{"compound": "single selenium atom on a suspended graphene membrane with one six-membered ring removed and the 6 pore-rim atoms replaced by nitrogen", "system": "at its deepest site", "method": "RPBE-D3(0) on r²SCAN+rVV10 geometries", "remark": "the spin state depends on the k-mesh", "total magnetic moment μ_tot (spin contribution) [μ_B]": 0.68}
{"compound": "atomic H on H-precovered Ru(0001) (7.5 H/nm²)", "system": "supercell area of 1.59 nm²", "method": "rev-vdW-DF2", "minimum bond length from adsorbed-species hydrogen to surface ruthenium [angstrom]": 1.88}
{"compound": "gas-phase reaction GeH3(OEt) → GeH2(OEt) + H", "method": "a collision-limit estimate on PBE0-D3(BJ)", "remark": "not checked against measurements", "upper-bound log10 k(p→∞) at 200 °C, with k in s⁻¹": -19.7, "upper-bound log10 k(p→∞) at 300 °C, with k in s⁻¹": -13.3, "upper-bound log10 k(p→∞) at 400 °C, with k in s⁻¹": -8.7}
{"compound": "bare (110) face of tungsten", "system": "reaction MoF6 → MoF5* + F* at a full inhibitor layer of aniline (bound by aniline → C6H6N* + ½ H2; 2.0 per nm²), less one molecule per cell,, cell footprint 1.48 nm², gas pressure set to 10 Pa", "method": "transition-state theory on r²SCAN+rVV10", "remark": "not checked against measurements; from a constrained structure, not a true saddle; other bonds change too; with estimated vibrations", "decadic logarithm of the reverse reaction rate constant, k in s⁻¹, at 400 °C": 3.2, "base-10 logarithm of the reactive sticking coefficient, 400 °C": 0.0}
{"compound": "4H-SiC(0001), with one OH on each top Si atom", "system": "reaction O-H* + Ru(tmm)(CO)3 → O-Ru(CO)3(tmm·H)* (Ru(tmm)(CO)3 = tricarbonyl(trimethylenemethane)ruthenium), 0.98 nm² cell, gas at 10 Pa", "method": "transition-state theory on r²SCAN+rVV10", "remark": "this method missed its lab check on sticking probabilities; on the hexagonally stacked one of this polytype's two terraces; with estimated vibrations", "log10 of the frequency factor for reaction of the adsorbed molecule in s⁻¹ at 250 °C": 13.2, "log10 of the surface reaction rate constant relative to the adsorbed state, k in s⁻¹, T = 250 °C": -5.4}
{"compound": "TMS-functionalized α-cristobalite SiO2(101) with 2.4 O-TMS and 2.4 OH per nm²", "system": "C atom (in C2H4O2; bonded to 2 O and C, and to C of the surface) of reacted acetic acid (turned into C3H7O2 (with CH3 from the slab, on Si)), coverage 0.61 × 10¹⁴ cm⁻²", "method": "PBEsol ΔSCF on r²SCAN+rVV10 geometries", "remark": "not checked against measurements; one of several forms of this termination; other products may be lower", "C 1s BE shift (reference: C attached to C and 2 O in AcOH vapor) [eV]": -2.13}
{"compound": "Cl-covered monoclinic HfO2(-111), 9.2 Cl atoms/nm²", "system": "reaction HfH2* + 2 Cl* → Hf vacancy + HfH2Cl2(g) at a top Hf atom (originally bonded to 4 O and 3 Cl), 1.31 nm² supercell", "method": "ωB97M-V//r²SCAN+rVV10", "remark": "not checked against measurements; includes the strain of a crowded layer; may include a rearrangement of the surface", "energy change on desorption of the etch product [eV]": 3.64}
{"compound": "Al(CH3)2Cl* + TaI5* → Al(CH3)2ClI* + TaI4* step on the (110) surface of Al3Ta with Al termination", "method": "r²SCAN+rVV10//rev-vdW-DF2", "remark": "this method puts whole depositions too far uphill", "ΔE_rxn (species adsorbed separately) [eV]": -0.73}